Calculated properties

NiAs-type SnCu in P63/mmc, Au substituting for Cu, 6.25% Au; PBE; average DOS within approximately ±0.4 eV of the Fermi level 0.299 states/eV per atom